DFT results

alpha-quartz SiO2 (P3221), As incorporated on the Si sublattice complexed with H at an interstitial site, charge +1, spin 1/2, about C1 symmetry, nucleus: O with 1 Si at 1.66 Å and 1 As at 1.71 Å, 1.71 Å from the atom with the most spin / HSE (remark: this charge is never the stable one) / isotropic hyperfine parameter a for ¹⁷O -38.5 MHz / axial component of the ¹⁷O hyperfine tensor, (A∥ − A_iso)/2 -20.2 MHz / oxygen-17 quadrupole coupling constant (QCC) -8.07 MHz / η_Q 0.37 / site spin magnetisation (Voronoi-cell integration) 0.106 electrons / s-orbital spin population in the atom's PAW sphere 0.005 electrons
4H-SiC (P63mc), interstitial N next to interstitial O, 4H polytype, charge +2, spin 1/2, about Cs symmetry, nucleus: O with 1 C at 1.43 Å and 2 Si at 1.71 to 1.74 Å, part of the defect, 2.11 Å from the atom with the most spin / DD-PBE0 on HSE06 geometries / isotropic hyperfine parameter a for ¹⁷O -0.43 MHz / axial component of the ¹⁷O hyperfine tensor, (A∥ − A_iso)/2 -2.40 MHz / oxygen-17 quadrupole coupling constant (QCC) 8.76 MHz / site spin magnetisation (Voronoi-cell integration) 0.015 electrons
β-Ga2O3, Cr incorporated on the Ga sublattice, charge 0, spin 3/2, on the Ga site with 6 O at a mean 2.00 Å, about Cs symmetry, nucleus: O with 2 Ga at 1.83 Å and 1 Cr at 1.96 Å, 1.96 Å from the atom with the most spin / HSE / isotropic hyperfine parameter a for ¹⁷O 3.71 MHz / axial component of the ¹⁷O hyperfine tensor, (A∥ − A_iso)/2 -1.16 MHz / oxygen-17 quadrupole coupling constant (QCC) 6.40 MHz / η_Q 0.11 / site spin magnetisation (Voronoi-cell integration) 0.029 electrons / s-orbital spin population in the atom's PAW sphere -0.001 electrons
monoclinic HfO2 (P21/c), N incorporated on the O sublattice complexed with an O-site vacancy, charge 0, spin 1/2, on the O site with 4 Hf at a mean 2.20 Å and the O site with 3 Hf at a mean 2.08 Å, about C1 symmetry, nucleus: O with 4 Hf at 2.15 to 2.28 Å, 6.05 Å from the atom with the most spin / DD-PBE0 on HSE06 geometries / isotropic hyperfine parameter a for ¹⁷O -9.57 MHz / axial component of the ¹⁷O hyperfine tensor, (A∥ − A_iso)/2 -1.05 MHz / oxygen-17 quadrupole coupling constant (QCC) -0.97 MHz / site spin magnetisation (Voronoi-cell integration) 0.008 electrons